DFT results

monoclinic (P21/c) Hf0.5Zr0.5O2 with Y on 6.25% of the cation sites and compensating vacancies on 1.56% of the O sites, clamped to the polar phase's (001) plane at -1% biaxial strain, in its own lowest orientation, one quasi-random Hf15Zr15Y2O63 cell by DFT (LDA) (remark: not checked against measurements) -> mean static permittivity (at fixed strain) 17.5, static permittivity normal to the film (at fixed strain, with its long axis along the film's normal and its twofold axis in the film's plane) 15.1, mean optical permittivity 5.07, lowest principal static permittivity (at fixed strain) 14.9, middle principal static permittivity (at fixed strain) 18.4, highest principal static permittivity (at fixed strain) 19.3